compound	symmetry	functional	RPBE adsorption energy of O [eV]
rhombohedral NaHf4P5(0001) surface	No. 166	RPBE	0.05